Computed values

| crystal | symmetry | case | method | remark | result |
|---|---|---|---|---|---|
| Y4Pd3Cu | Pmm2 | La substituting for Y (next to 7 Pd), 1 in 16 | BEEF-vdW | - | density of states within about 0.4 eV of the Fermi level 0.710 states/eV per atom |
| Zr$_{4}$CuGa | #124 | (1 0 1) surface plane, 8.1 Å slab | r²SCAN+rVV10 | - | surface energy 1.92 J/m2 |
| CaLaCo$_{4}$ | #216 | neutral antisite Ca on the La sublattice ($\mathrm{Ca_{La}}$), supercell size: 24 atoms, reference: pure elements | r²SCAN+rVV10 | - | defect formation energy 0.11 eV |
| In$_{4}$BiTe$_{2}$ | #141 | substitutional S impurity at the Te site ($\mathrm{S_{Te}}$), 1/8 substitution | HSE06 | doubtful: it includes the strain energy of another functional's geometry | substitution energy -0.03 eV |
| Nb$_{3}$V$_{3}$Pt$_{2}$ | #155 | - | MACE-MPA-0 (machine-learned potential) | without LO-TO splitting | top optical phonon 217 cm-1 |
| Ta7Ir | Pm-3 | neutral Ir-on-Ta antisite (12-fold site), 32-atom cell, Ir-rich | HSE06 | doubtful: it includes the strain energy of another functional's geometry | defect formation energy -2.88 eV |
| Ir2O2F3 | C2/c | (001) surface, 5.4 Å film | PBEsol | - | work function 6.40 eV |
| Ga$_{8}$N$_{5}$P$_{3}$ | #156 | substitutional As impurity at the N site ($\mathrm{As_{N}}$) (site 1 of 5), 1/15 substitution | mBEEF | doubtful: it includes the strain energy of another functional's geometry | substitution energy 0.45 eV |
| W$_{2}$NiB$_{2}$ | #71 | (0 1 0) surface plane, 4.5 Å slab | PBEsol | - | surface energy 3.33 J/m2 |
| Pd$_{5}$Au | #12 | (0 1 0) surface plane, 12.4 Å slab | r²SCAN+SOC | doubtful: it includes the strain energy of another functional's geometry | surface energy 1.77 J/m2 |
| RbMoPO5Cl (100) surface | P4/nmm, #129 | 6.5 Å thick layer | LDA | - | largest spin moment on one atom 0.771 μB |
| Ca$_{4}$MgSe$_{5}$ | #166 | neutral missing Se atom ($\mathrm{v_{Se}}$) (site 2 of 3), 40 atoms per supercell | HSE06 | - | theoretical widest gap near the Fermi level 1.759 eV; theoretical gap between filled and empty levels 0.918 eV |
| Nb$_{2}$MoCo | #123 | (1 1 0) surface plane, 6.7 Å slab | PBEsol | - | surface energy 2.56 J/m2 |
| Mg$_{2}$Ga$_{2}$Al$_{3}$ | #12 | - | LDA | - | density of states within about 0.4 eV of the Fermi level 0.312 states/eV per atom |
| Y$_{3}$Cu$_{4}$Zn$_{2}$ | #12 | (1 1 0) surface plane, 7.8 Å slab | HISS | - | density of states within about 0.2 eV of the Fermi level 0.644 states/eV per atom |
| Ba$_{2}$Sr$_{6}$Mg | #71 | - | PET-MAD-S 1.6 (machine-learned potential) | - | energy of formation 0.03 eV/atom |
| K$_{3}$YB$_{2}$O$_{6}$ | #58 | substitutional S impurity at the O site ($\mathrm{S_{O}}$) (site 2 of 2), 1/24 substitution | HSE06 | doubtful: the cell isn't fully relaxed | substitution energy 3.22 eV |
| Na$_{5}$H$_{4}$F | #166 | neutral missing Na atom ($\mathrm{v_{Na}}$) (site 3 of 3), supercell size: 30 atoms, reference: pure elements | r²SCAN | - | defect formation energy 3.48 eV |
| La$_{2}$ZnSi | #11 | (0 1 0) surface plane, 6.2 Å slab | r²SCAN+SOC | doubtful: it includes the strain energy of another functional's geometry | surface energy 1.00 J/m2 |
| Ti$_{3}$Nb$_{3}$GeSi$_{2}$ | - | (10$\bar{1}$0)-oriented slab, ~12 Å thick, indexed on the ordered crystal's axes | PBEsol | - | work function 4.24 eV |
| Ti$_{4}$NiGe$_{3}$ | #140 | (1 0 1) surface plane, 11.0 Å slab | PBEsol | - | surface energy 1.92 J/m2 |
| NiSbTe | P213 | (001) surface, 9.4 Å film | LDA | doubtful: it includes the strain energy of another functional's geometry | surface energy 0.64 J/m2 |
| BaCuSn | P4/nmm | (100) surface, 9.4 Å film | LDA | - | work function 2.55 eV |
| YCuAl$_{2}$ | #12 | substitutional Ta impurity at the Y site ($\mathrm{Ta_{Y}}$) (20-fold site), 1/9 substitution | AM05 | doubtful: it includes the strain energy of another functional's geometry | substitution energy 2.73 eV |